r2SCAN+D3(BJ) run on triclinic C₈H₇ClO₂Ru (P1̄), +2% biaxial strain in the (001) plane finished: longest Ru–neighbour distance in the first coordination sphere = 1.860 angstrom
PET-OMat-S (machine-learned potential) run on rhombohedral Li₂Lu₂Pd₂PbSi (R3m) finished: B_0 = 86 GPa
GGA-PBEsol run on monoclinic KCN (Cc), at 1.5 GPa (remark: doubtful) finished: unit-cell parameter b = 4.480 angstrom, c-axis lattice parameter = 8.114 angstrom
GW (G0W0 from PBE) run on tetragonal CaC₂ (calcium carbide) (I4/mmm), at 4 GPa finished: calculated direct band gap = 3.907 eV